## InGa3TeSe3 in P3m1, chlorine dopant on a selenium site (site 2 of 3), 1 in 12
DFT-LDA results
remark: doubtful: it includes the strain energy of another functional's geometry
energy of substitution: 0.29 eV

## Mg2Rh in I4/mcm, silver dopant on a magnesium site, 1 in 16
optB88-vdW results
remark: doubtful: it includes the strain energy of another functional's geometry
energy of substitution: 0.97 eV

## FeCo2Ni in P4/mmm, Cr substituting for Fe, 1 in 8
DFT (PBEsol) results
remark: doubtful
energy of substitution: 0.29 eV

## Ta2S3 in P6322, niobium dopant on a tantalum site (site 1 of 3), 1 in 24
r2SCAN+SOC results
remark: doubtful: it includes the strain energy of another functional's geometry
energy of substitution: -0.27 eV

## Ir3Pt in C2/m, silver dopant on a platinum site, 1 in 9
vdW-DF2 results
remark: doubtful: it includes the strain energy of another functional's geometry
energy of substitution: 0.48 eV

## In3Ga3Al2Sb8 in Cm, germanium dopant on a gallium site (site 1 of 3), 1 in 9
SCAN+rVV10 results
remark: doubtful: it includes the strain energy of another functional's geometry
energy of substitution: 0.82 eV

## Rb2K2CdP2 in R-3m, barium dopant on a rubidium site, 1 in 8
r2SCAN+D3(BJ) results
energy of substitution: -0.32 eV

## TiCoAl in I4mm, Nb substituting for Ti, 1 in 9
DFT (r2SCAN) results
energy of substitution: 0.29 eV

## Y2BiO2 in I4/mmm, selenium dopant on an oxygen site, 1 in 10
SevenNet-0 (machine-learned potential) results
energy of substitution: 4.87 eV

## ScRh3Si7 in R-3c, zinc dopant on a silicon site (9-fold site), 1 in 28
vdW-DF2 results
remark: doubtful: it includes the strain energy of another functional's geometry
energy of substitution: -0.31 eV

## Lu3TlC in Pm-3m, strontium dopant on a lutetium site, 1 in 24
PET-OMat-S (machine-learned potential) results
energy of substitution: 1.75 eV

## Hf4ZrS5Se5 in P3m1, tellurium dopant on a sulfur site (site 2 of 5), 1 in 15
rVV10 results
energy of substitution: 1.45 eV

## VNi2Al in Fm-3m, Cu substituting for Ni, 1 in 16
SevenNet-l3i5 (machine-learned potential) results
energy of substitution: 0.38 eV

## MgCu2GeTe4 in I-42m, cadmium dopant on a copper site, 1 in 8
r2SCAN+D3(BJ)-ATM results
energy of substitution: -0.04 eV

## PbSe2 in I4/mcm, Na substituting for Pb, 1 in 8
r2SCAN+rVV10 results
energy of substitution: -0.85 eV

## WCrFeAl in F-43m, gallium dopant on an aluminum site, 1 in 8
r2SCAN+rVV10 results
remark: doubtful: the cells may be in different spin or electronic states, so their differences needn't come from the stated change
energy of substitution: 0.38 eV

## Ta3Nb3Co7 in R3m, W substituting for Ta (16-fold site), 1 in 12
DFT (PBEsol) results
energy of substitution: 0.55 eV

## Fe7B3 in P63mc, carbon dopant on a boron site, 1 in 12
DFT (PBEsol) results
energy of substitution: 0.81 eV

## Pd2Sn4Sb in R-3m, silver dopant on a palladium site, 1 in 8
optB88-vdW results
remark: doubtful: it includes the strain energy of another functional's geometry
energy of substitution: 0.92 eV

## Ru5Rh2Al7 in P2/m, Cu substituting for Rh, 1 in 4
r2SCAN+rVV10 results
remark: doubtful: it includes the strain energy of another functional's geometry
energy of substitution: 1.17 eV

## Sc6IrTe2 in P31m, tin dopant on an iridium site, 1 in 6
hybrid DFT (HSE06) results
remark: doubtful: it includes the strain energy of another functional's geometry
energy of substitution: 0.96 eV

## TaO2F in Imma, Ti substituting for Ta, 1 in 8
GAM results
remark: doubtful: it includes the strain energy of another functional's geometry
energy of substitution: 2.09 eV

## ScCuSnSe2Te in Cmcm, thallium dopant on a tin site, 1 in 6
DFT (r2SCAN) results
energy of substitution: -0.60 eV

## Ba4Sn3O10 in I4/mmm, lead dopant on a tin site (site 2 of 2), 1 in 6
DFT (PBEsol) results
energy of substitution: 2.84 eV